rev-vdW-DF2 run on adsorbed atomic I on Si-terminated NbSi2(10-12) precovered with 16.3 × 10¹⁴ F atoms/cm², periodic surface cell of 1.53 square nanometres (remark: the surface itself rearranges; the layer rearranges into a higher form than its reference, and a lower one may exist; the layer has a lower arrangement that the search missed; may include a further rebuilding of the surface) finished: shortest I-Si distance (adsorbate I, surface Si) = 2.46 Å
rev-vdW-DF2 run on I adatom on Si-terminated tetragonal WSi2(112) at an initial O coverage of 12.9 nm⁻², periodic surface cell of 1.24 square nanometres (remark: the surface itself rearranges; may include a further rebuilding of the surface) finished: shortest I-Si distance (adsorbate I, surface Si) = 2.51 Å